Simulation summary

Q: What does DFT-r2SCAN give for CsCl-type IrAl?
A: The r2SCAN resistivity of a square wire of width 8 nm at 300 K is 40.0 μΩ·cm.